MgO (space group Fm3̄m, No. 225)
functional: optB86b-vdW
energy of formation: -2.91 eV per atom
observed: formation enthalpy -601.7 kJ/mol, or -3.118 eV/atom (NaCl type, 298 K)

NbAu2 (space group P6/mmm)
functional: PBEsol
energy of formation: -0.20 eV per atom